First-principles data

Q: What does PBEsol give for a freestanding 1.27-nm-diameter nanowire oriented along the [100] direction of cubic cobalt monoaluminide (Pm$\bar{3}$m) (Al$_{16}$Co$_{16}$ per period, 32 atoms in total) (remark: this method missed its lab check on elements' work functions)?
A: The electron work function is 4.32 eV.

Q: What does RPBE on rescaled r²SCAN geometries give for a free-standing (100) nanofilm (thickness 0.77 nm) of cubic iridium (Fm$\bar{3}$m) (4 layers of atoms, upper face decorated with ordered chlorine adatoms at an areal density of 6.7 nm⁻²) (remark: this method missed its lab check on elements' work functions)?
A: The WF (avg. of top and bottom faces) is 5.32 eV.

Task: estimate the r²SCAN+rVV10 result for a full inhibitor layer of (dimethylamino)trimethylsilane (bound by SiMe3(NMe2) → SiC5H14N* + ½ H2) on clean (010) surface of orthorhombic NiSi (Pnma, b < a and b < c) (1.13 nm² periodic slab, molecular surface concentration 0.9 nm⁻²) (remark: another form might fill its gaps; the full layer is bonded otherwise than a lone molecule; the slab has a lower form).
Answer: work function φ 3.29 eV

Task: estimate the r2SCAN result for a free-standing (100) nanofilm (thickness 1.31 nm) of cubic cobalt monosilicide (P2$_1$3) (24 atomic layers thick, both Co/Si surface layers 0.87 Å above the subsurface Co/Si layer as cut) (remark: this method missed its lab check on elements' work functions; magnetic here, unlike the bulk, perhaps spuriously).
Answer: electron work function 4.52 eV

Q: What does rev-vdW-DF2 give for an adlayer of Cp on Al-terminated θ-CuAl2(001) (slab cell with a surface area of 1.83 nm²) (remark: lies above a mixture of thinner and denser layers in rev-vdW-DF2)?
A: The work function of the adsorbate-covered surface at 3.3 per nm² is 4.12 eV and the mean atoms-in-molecules (Bader) net charge per adsorbate at 3.3 per square nanometre is -1.12 e.

Task: estimate the r²SCAN+rVV10 result for initially bare TiN(100), after replacing 8.4 N per nm² by 3 F each (0.71 nm² cell) (remark: a rebuilt layer, which a real surface needn't reach).
Answer: E$_{vac}$ − E$_F$ 4.83 eV and ΔΦ relative to the unmodified surface 2.03 eV

Task: estimate the r²SCAN+rVV10 result for a pseudomorphically strained Ir thin film on an adsorbate-free MgO(100) substrate (3 ML coverage).
Answer: work function, φ 5.56 eV, minimum first-layer–substrate O distance 2.20 Å, Bader charge q per atom, first atomic layer -0.26 e, absolute Hirshfeld spin moment per atom of the top layer 0.00 Bohr magnetons and d-band center of the top layer relative to the Fermi level -1.82 eV

Q: What does rev-vdW-DF2 give for an amidinate adlayer of MeC(NMe)2 on Al$_3$Sc(111) terminated by both Al and Sc (1.16 nm² cell, Me-amd: N,N'-dimethylacetamidinate)?
A: The work function of the adsorbate-covered surface at 0.9 per nm² is 3.89 eV, the mean atoms-in-molecules (Bader) net charge per adsorbate at 0.9 per square nanometre is -2.24 e, the work function of the adsorbate-covered surface at 1.7 per nm² is 3.48 eV, the mean atoms-in-molecules (Bader) net charge per adsorbate at 1.7 per square nanometre is -2.24 e, the work function of the adsorbate-covered surface at 2.6 per nm² is 2.94 eV and the mean atoms-in-molecules (Bader) net charge per adsorbate at 2.6 per square nanometre is -1.80 e.